We ran HSE06 on r2SCAN geometries on a Ga atom (bonded to 5 O; 2.97 Å from the defect) at interstitial H (charge -1; as H on metal; nearest metals In at 1.8 Å, Ga at 3.0 Å, Ga at 3.0 Å, In at 3.0 Å and Zn at 3.1 Å) in amorphous InGaZnO<sub>4</sub> with a low mass density of 4.75 g cm⁻³ (remark: such values missed their lab check; a learned potential made the glass; usually not the lowest form at this charge) and found that its C_Q(⁷¹Ga) is -19.6 MHz.